Simulation summary

At the r²SCAN-D4//ωB97X-D3(BJ) level, the gas-phase reaction MoOCl4 + Si(NH2)(OSiH3)3 → MoO(NHSi(OSiH3)3)Cl3 + HCl (second reactant: a molecular model of an amino group on oxide; surface modeled: silicon oxynitride) (remark: not checked against measurements; the new group bends back onto the metal, which a surface may not allow) shows a ΔrH(298 K) of -5.7 kJ mol⁻¹.
According to r²SCAN, an In atom (with a share of the trapped electrons; neighbours O at 2.09, 2.11 and 2.18 Å; nearest metal In at 3.06 Å; 2.81 Å from the defect) at interstitial H (charge -1; as a hydroxyl; nearest metals Zn at 2.5 Å, Zn at 2.6 Å, In at 2.6 Å, In at 2.6 Å and In at 2.8 Å) in amorphous In-Zn-O with In:Zn = 2:1 (remark: not checked against measurements; a learned potential made the glass; it may ionize in a larger cell; metals trap two of the electrons, and in HSE06 such forms are almost never as stable as charge +1; includes a lasting rearrangement of the glass; without the cell's charged background, about 0.2 eV higher per unit of positive charge; with the core hole its sign may differ) has an initial-state chemical shift of the In 1s binding energy from its mean in the defect-free film of 0.56 eV and an initial-state In 1s core-level binding energy shift relative to the same atom in the defect-free structure of 0.17 eV.
According to r²SCAN with semicore states, a Ga atom (bonded to 4 O at 1.83 to 1.87 Å) in amorphous In-Ga-Zn oxide (In:Ga:Zn = 1:3:2) (defect-free, quenched sample 4) (remark: such values missed their lab check; a learned potential made the glass) has a C_Q(⁷¹Ga) of -14.0 MHz.
According to RPBE, cubic aluminum (Al) (Fm-3m) (under equibiaxial tensile strain in the (110) plane, relaxed along the normal) has a mean in-plane true stress σ∥ (biaxial ε = 0.8%) of 0.94 GPa, a mean in-plane true stress σ∥ (biaxial ε = 2%) of 2.25 GPa, a mean in-plane true stress σ∥ (biaxial ε = 4%) of 4.24 GPa, a mean in-plane true stress σ∥ (biaxial ε = 6%) of 5.90 GPa, a mean in-plane true stress σ∥ (biaxial ε = 8%) of 7.29 GPa and a mean in-plane true stress σ∥ (biaxial ε = 10%) of 8.38 GPa.
According to r²SCAN+SOC, ZrGeTe (P4/nmm) (r2SCAN structure) has a ⟨vF⟩ of 7.35 ×10⁵ m/s.
According to one-shot HSE06 on r²SCAN+rVV10 orbitals and geometries, a freestanding (100)-oriented tetragonal ZrO₂ (P42/nmc) thin film with a thickness of 8 cation layers (orientation given for a 3.6 × 3.6 × 5.2 Å bulk cell, each surface carrying 2 adsorbed H₂O per 37 Å²) (remark: not checked against measurements) has an energy with respect to the bulk monoclinic (P21/c) phase and isolated H₂O at 0 K of 148.3 meV per cation and an energy of the parent bulk crystal relative to the bulk monoclinic (P21/c) phase of 96.6 meV per cation.
At the scalar-relativistic r²SCAN level, an isolated neutral F–K atom pair (Φ = V/VC, with VC the bare-nucleus Coulomb repulsion, lowest electronic state found) (remark: not checked against measurements) shows a Coulomb screening factor for atoms 0.9 Å apart of 0.0184, a Coulomb screening factor for atoms 1 Å apart of 0.0128, a Coulomb screening factor for atoms 1.1 Å apart of 0.00902, a Coulomb screening factor for atoms 1.2 Å apart of 0.00623, a Coulomb screening factor for atoms 1.3 Å apart of 0.00388 and a Coulomb screening factor for atoms 1.4 Å apart of 0.00185.
According to r²SCAN + T-matrix and Boltzmann transport, Zr_Ga in rhombohedral indium gallium zinc oxide (ZnInGaO₄) (R3m) (ordered host, defect charge +1, defect density 1E20/cm³, carrier scattering of phonons omitted, direction-averaged) (remark: this method missed its lab check on dopants that give free carriers; the real, disordered material conducts heat much less well) has a κ_lat at 300 K with the defects modeled as pure mass disorder of 24.6 W/m·K.